Simulation summary

According to transition-state theory on HSE06-D3(BJ)//r²SCAN+rVV10 with a ωB97M-V cluster correction, the etch step (*Si)(*SiH)2SiF + HF(g) + NH3(g) → (*SiH)2SiF2 + *SiH + NH3(g) (HF breaking the Si-Si back bond, with NH3 as the proton's relay) on Si(110):H (1 H per top Si) (1.25 nm² cell) (remark: r2SCAN+rVV10 missed its lab check on barriers; the saddle may be that of another motion; this method's largest rise lies between other states) has a log₁₀ of the surface reaction rate constant k (s⁻¹) from the adsorbed state at 25 °C of -7.9, a log₁₀ of the surface reaction rate constant k (s⁻¹) from the adsorbed state at 250 °C of 0.1 and a log₁₀ of the surface reaction rate constant k (s⁻¹) from the adsorbed state at 600 °C of 4.3.

According to transition-state theory on r²SCAN+rVV10, the reaction O-Zr(NEtMe)3* → O-Zr(NEtMe)(NMeCHMe)* + HNEtMe (hydrogen transfer between ligands; following O-H* + Zr(NEtMe)4 → O-Zr(NEtMe)3* + HNEtMe; the grafted Zr is bonded to one O and one OH of the surface) on hydroxylated α-cristobalite SiO$_2$(101) (single silanols, 4.9 OH/nm²) (1.63 nm² cell) (remark: not checked against measurements; the products lie above the transition state) has a common logarithm of the barrier-crossing rate coefficient in s⁻¹ at 100 °C of -3.2, a common logarithm of the barrier-crossing rate coefficient in s⁻¹ at 200 °C of 0.3, a common logarithm of the barrier-crossing rate coefficient in s⁻¹ at 300 °C of 2.5 and a common logarithm of the barrier-crossing rate coefficient in s⁻¹ at 400 °C of 4.1.

According to transition-state theory on HSE06-D3(BJ)//r²SCAN+rVV10, the reaction CH2* → CH* + H* (decomposition of an adsorbed fragment; the group's H moves to a surface Ge atom that is bonded to its site) bridging neighbouring atoms of two dimers in one row (Ge and Ge) on Ge(001)-(2×1) with no spectator adsorbates around the reaction site (2.56 nm² cell) (remark: r2SCAN+rVV10 missed its lab check on barriers; the surface rearranged as it relaxed) has a base-10 logarithm of the barrier-crossing rate constant in s⁻¹ at 300 °C of -11.3, a base-10 logarithm of the barrier-crossing rate constant in s⁻¹ at 400 °C of -7.7 and a base-10 logarithm of the barrier-crossing rate constant in s⁻¹ at 500 °C of -4.9.

According to transition-state theory on r²SCAN+rVV10, the etch step (*N)3SiF + HCl(g) → (*N)2SiClF + *NH (HCl breaking the Si-N back bond) on non-crystalline Si$_3$N$_4$ with surface concentrations [NH$_2$] = 4.3 nm⁻² and [NH] = 4.3 nm⁻² (at the Si that starts bonded to F at 1.60, N at 1.73, N at 1.76 and N at 1.78 Å, whose 1.73 Å bond breaks, 1.16 nm² cell) (remark: this method missed its lab check on barriers; a higher saddle may lie on the way; a lower path may exist; a proton is already shared or passed in the adsorbed state; its edge-sharing tetrahedra may be unusually reactive; one patch of a glass that a learned potential made; one site of one small amorphous model; the surface is metastable, as it has a lower form) has a log₁₀ of the surface reaction rate constant k (s⁻¹) from the adsorbed state at 25 °C of -15.0, a log₁₀ of the surface reaction rate constant k (s⁻¹) from the adsorbed state at 250 °C of -3.2 and a log₁₀ of the surface reaction rate constant k (s⁻¹) from the adsorbed state at 600 °C of 3.1.